{"compound": "β-Si3N4(0001) with 6.0 Si-H and 6.0 NH per nm²", "system": "reaction aniline → NHPh* + H* (by N-H scission, opening one of the surface's Si-N bonds), 1.50 nm² cell, gas at 10 Pa", "method": "transition-state theory on HSE06-D3(BJ)//r2SCAN+rVV10", "remark": "r2SCAN+rVV10 missed its lab check on sticking probabilities; the product can fall back, so it assumes a further step that takes 1 s; with estimated vibrations", "log10 of the net rate per site in s⁻¹ at 150 °C, ignoring competing reactions": -25.4, "log10 of the net rate per site in s⁻¹ at 250 °C, ignoring competing reactions": -23.2, "log10 of the net rate per site in s⁻¹ at 350 °C, ignoring competing reactions": -21.7, "log10 of the net rate per site in s⁻¹ at 450 °C, ignoring competing reactions": -20.5}
{"compound": "a-HfO2 with an OH site density of 6.7 sites/nm²", "system": "reaction [C4H12NSi]* + Ru(tmm)(CO)3 → [C4H12NSi]Ru(tmm)(CO)2* + CO (Ru(tmm)(CO)3 = tricarbonyl(trimethylenemethane)ruthenium) at a full inhibitor layer of bis(dimethylamino)dimethylsilane (bound by SiMe2(NMe2)2 + H* → SiC4H12N* + C2H7N; 1.7 per nm²), less one molecule per cell,, surface cell area 1.19 nm², p = 10 Pa", "method": "transition-state theory on r2SCAN+rVV10", "remark": "not checked against measurements; an unconfirmed saddle; one patch of a glass that a learned potential made; with estimated vibrations", "log10 of the net rate per site in s⁻¹ at 150 °C, ignoring competing reactions": -19.7, "log10 of the net rate per site in s⁻¹ at 250 °C, ignoring competing reactions": -16.0, "log10 of the net rate per site in s⁻¹ at 350 °C, ignoring competing reactions": -13.4}
{"compound": "bare Mo(110) slab", "system": "reaction SiH3(NiPr2) → SiH3* + NiPr2* (SiH3(NiPr2) = (diisopropylamino)silane) at a full inhibitor layer of butanethiol (bound by BuSH → C4H9S* + ½ H2; 5.9 per nm²), less one molecule per cell,, surface cell area 1.54 nm², p = 10 Pa", "method": "transition-state theory on optB88-vdW//r2SCAN+rVV10", "remark": "not checked against measurements; from a constrained structure, not a true saddle; the final products' energy is unknown; the inhibitors move aside, over an unknown barrier; with estimated vibrations", "log10 of the net rate per site in s⁻¹ at 150 °C, ignoring competing reactions": -27.8, "log10 of the net rate per site in s⁻¹ at 250 °C, ignoring competing reactions": -22.8, "log10 of the net rate per site in s⁻¹ at 350 °C, ignoring competing reactions": -19.4}
{"compound": "amorphous SiO2 with a methylated surface, used as a model of SiOCH, having 2.8 Si-CH3 and 1.4 OH per square nanometer", "system": "reaction Ru(chd)(CO)3 → Ru(chd)(CO)2* + CO (Ru(chd)(CO)3 = tricarbonyl(1,3-cyclohexadiene)ruthenium) at a full inhibitor layer of acetic acid (bound by AcOH + OH* → C2H3O2* + H2O; 0.7 per nm²), surface cell area 1.45 nm², p = 10 Pa", "method": "transition-state theory on rev-vdW-DF2//r2SCAN+rVV10", "remark": "not checked against measurements; an unconfirmed saddle; one patch of a glass that a learned potential made; the slab may have a lower form; with estimated vibrations", "log10 of the net rate per site in s⁻¹ at 150 °C, ignoring competing reactions": -13.4, "log10 of the net rate per site in s⁻¹ at 250 °C, ignoring competing reactions": -10.9, "log10 of the net rate per site in s⁻¹ at 350 °C, ignoring competing reactions": -9.2}
{"compound": "bare Cu(111) slab", "system": "reaction AlMe3 → AlMe2* + Me* (AlMe3 = trimethylaluminium) at a full inhibitor layer of acetic acid (bound by AcOH → C2H3O2* + ½ H2; 6.7 per nm²), surface cell area 1.48 nm², p = 10 Pa", "method": "transition-state theory on rev-vdW-DF2//r2SCAN+rVV10", "remark": "not checked against measurements; from a constrained structure, not a true saddle; the inhibitors move aside, over an unknown barrier; with estimated vibrations", "log10 of the net rate per site in s⁻¹ at 150 °C, ignoring competing reactions": -3.7, "log10 of the net rate per site in s⁻¹ at 250 °C, ignoring competing reactions": -3.0, "log10 of the net rate per site in s⁻¹ at 350 °C, ignoring competing reactions": -2.6}
{"compound": "pristine TiN(100)", "system": "reaction [C2H5O]* + HfCl4 → Cl* + [C2H5O]HfCl3 at a full inhibitor layer of ethanol (bound by EtOH → C2H5O* + ½ H2; 6.7 per nm²), less one molecule per cell,, surface cell area 1.78 nm², p = 10 Pa", "method": "transition-state theory on optB88-vdW//r2SCAN+rVV10", "remark": "not checked against measurements; from a constrained structure, not a true saddle; in the adsorbed product the ligand only bridges to the surface; the constraint may raise the top; the products lie above the transition state; with estimated vibrations", "log10 of the net rate per site in s⁻¹ at 150 °C, ignoring competing reactions": 0.8, "log10 of the net rate per site in s⁻¹ at 250 °C, ignoring competing reactions": 0.7, "log10 of the net rate per site in s⁻¹ at 350 °C, ignoring competing reactions": 0.6}
{"compound": "bare Ru(0001) slab", "system": "reaction [CH3O3S]* + Ru(EtCp)2 → EtCp* + [CH3O3S]Ru(EtCp)* (Ru(EtCp)2 = bis(ethylcyclopentadienyl)ruthenium) at a full inhibitor layer of methanesulfonic acid (bound by MeSO3H → CH3SO3* + ½ H2; 5.7 per nm²), less one molecule per cell,, surface cell area 1.57 nm², p = 10 Pa", "method": "transition-state theory on optB88-vdW//r2SCAN+rVV10", "remark": "not checked against measurements; from a constrained structure, not a true saddle; the final products' energy is unknown; with estimated vibrations", "log10 of the net rate per site in s⁻¹ at 150 °C, ignoring competing reactions": -70.2, "log10 of the net rate per site in s⁻¹ at 250 °C, ignoring competing reactions": -57.1, "log10 of the net rate per site in s⁻¹ at 350 °C, ignoring competing reactions": -48.2}
{"compound": "bare W(110)", "system": "reaction SiMe3(NHSiMe3) → Si2C5H16N* + CH3* (SiMe3(NHSiMe3) = hexamethyldisilazane), 1.13 nm² cell, gas at 10 Pa", "method": "transition-state theory on r2SCAN+rVV10", "remark": "this method missed its lab check on sticking probabilities; the product can fall back, so it assumes a further step that takes 1 s; with estimated vibrations", "log10 of the net rate per site in s⁻¹ at 150 °C, ignoring competing reactions": 3.7, "log10 of the net rate per site in s⁻¹ at 250 °C, ignoring competing reactions": 2.4, "log10 of the net rate per site in s⁻¹ at 350 °C, ignoring competing reactions": 1.5, "log10 of the net rate per site in s⁻¹ at 450 °C, ignoring competing reactions": 0.4}
{"compound": "amorphous Al2O3 with 7.2 OH per nm²", "system": "reaction C8H17S* → C8H16 + SH* at a full inhibitor layer of 1-octanethiol (bound by OctSH + OH* → C8H17S* + H2O; 4.5 per nm²), 1.11 nm² cell", "method": "transition-state theory on HSE06-D3(BJ)//r2SCAN+rVV10", "remark": "r2SCAN+rVV10 missed its lab check on layers' densities and losses; one patch of a glass that a learned potential made; the loss may only thin the layer; the slab has a lower form; with estimated vibrations", "log10 of the net rate per site in s⁻¹ at 150 °C, ignoring competing reactions": -13.4, "log10 of the net rate per site in s⁻¹ at 250 °C, ignoring competing reactions": -8.2, "log10 of the net rate per site in s⁻¹ at 350 °C, ignoring competing reactions": -4.7, "log10 of the net rate per site in s⁻¹ at 450 °C, ignoring competing reactions": -2.1}